DFT results

- CrPd3Au (space group C2/c, no. 15): r2SCAN+rVV10 (remark: not the ground state) density of states within about 0.2 eV of the Fermi level 0.996 states/eV per atom, spin polarisation near the Fermi level 58.80 %, largest spin moment on one atom 3.618 μB
- FePdNi4 (space group C2/m, no. 12): PBEsol+SOC density of states within about 0.2 eV of the Fermi level 0.930 states/eV per atom, largest spin moment on one atom 2.831 μB, largest orbital moment on one atom, in size 0.049 μB
- Ti5Ta (10-10) surface (space group P-62m, no. 189), film 17.4 angstroms in thickness: GGA-PBEsol density of states within about 0.2 eV of the Fermi level 1.438 states/eV per atom
- MgNi2In (10-10) surface (space group P6_3/mmc, no. 194), film 7.4 angstroms in thickness: GGA-PBEsol (remark: doubtful) density of states within about 0.2 eV of the Fermi level 0.698 states/eV per atom
- platinum monoboride (100) surface (space group I4/mmm, no. 139), film 3.8 angstroms in thickness: r2SCAN+D3(BJ)-ATM+SOC (remark: doubtful) density of states within about 0.2 eV of the Fermi level 0.449 states/eV per atom
- Zr2PtNi2 (100) surface (space group P4/mbm, no. 127), film 6.9 angstroms in thickness: GGA-PBEsol density of states within about 0.2 eV of the Fermi level 0.775 states/eV per atom
- NbW2Mo (space group Fm-3m), (110) surface, 11.2 Å film: WC density of states within about 0.2 eV of the Fermi level 0.711 states/eV per atom
- neptunium (001) surface (space group Pnma, no. 62), film 3.5 angstroms in thickness: GGA-PBEsol density of states within about 0.2 eV of the Fermi level 4.179 states/eV per atom